Simulation summary

Calculations on NbW4Si10 [I4/mmm] with r2SCAN yield a shear modulus of 191 GPa and a Young's modulus of 446 GPa.
Calculations on Zr2CuGeSi3 [Cmcm] with r2SCAN yield a shear modulus of 93 GPa and a Young's modulus of 227 GPa.
With r²SCAN+rVV10, we obtain for Cu2SnTe2Se [Imm2] a shear modulus of 23 GPa and a Young's modulus of 60 GPa.
With r2SCAN, we obtain for Na2Zn3Al [R-3m] a shear modulus of 27 GPa and a Young's modulus of 68 GPa.
With r2SCAN, we obtain for Pr3Cu4Si4 [Immm] a shear modulus of 63 GPa and a Young's modulus of 158 GPa.
With r2SCAN, we obtain for La3AlBr3 [Pm-3m] a shear modulus of 25 GPa and a Young's modulus of 62 GPa.
Calculations on Sc2Zr5O13 [P1] with r2SCAN yield a shear modulus of 97 GPa and a Young's modulus of 252 GPa.
Calculations on TmMn6Sn6 [P6/mmm] with r2SCAN yield a shear modulus of 50 GPa and a Young's modulus of 119 GPa.